Simulation summary

Q: What does r²SCAN give for HfWO4 (P-1) (no spin)?
A: The energy of formation is -2.84 eV per atom.

Task: estimate the r2SCAN+rVV10 result for Cr2Se3 (C2/c).
Answer: density 5.67 g/cm³, cohesive energy 3.94 eV/atom and states at Fermi level 0.155 per eV per atom
When Cr2Se3 (M (monoclinic, I2/m), C2/m) is measured, the density is 5.84 g/cm³ (X-ray density). When Cr2Se3 (phase not stated) is measured, the cohesive energy is 3.47 eV per atom (heats of formation).

Q: What does r²SCAN give for the (211) surface of CaCoH3 (Pm-3m)?
A: The surface energy is 1.19 J/m².

Task: estimate the r2SCAN+DMFT at 600 K with a fixed double counting, paramagnetic result for TiMn$_{2}$SiC$_{2}$ (P6$_{3}$/mmc) (double counting: fixed, bands: r2scan, kelvin: 600).
Answer: paramagnet's gap by DMFT 0.0 eV, paramagnet's largest lasting local moment along one axis by DMFT 0.80 μB and largest instantaneous local moment along one axis by DMFT 2.06 μB